First-principles data

Q: What does r2SCAN meta-GGA give for Nb4AlC2 (space group #194)?
A: The formation energy is -0.60 eV per atom.

Q: What does HSE06 hybrid DFT give for Rb4NiPtAs4 (space group #12)?
A: The formation energy is -0.55 eV per atom.

Task: estimate the r2SCAN meta-GGA result for Ag3Si4H4I3 (space group #2).
Answer: formation energy -0.11 eV per atom

Task: estimate the r2SCAN+U result for CuMnO2 (space group #63).
Answer: formation energy -1.50 eV per atom

Q: What does r2SCAN meta-GGA give for ScHfPt2 (space group #225)?
A: The formation energy is -1.16 eV per atom.

Task: estimate the r2SCAN meta-GGA result for Zr3InC2Bi (space group P2/m).
Answer: formation energy -0.75 eV per atom

Task: estimate the r2SCAN meta-GGA result for HfTaN3 (space group #148).
Answer: formation energy -1.51 eV per atom

Task: estimate the r2SCAN+rVV10 result for HgSe (space group #223).
Answer: formation energy -0.10 eV per atom
Experiment gives HgSe (α, F-43m) a formation enthalpy of -58 kJ/mol (298 K, average of high-temperature measurements, third law vapour pressure).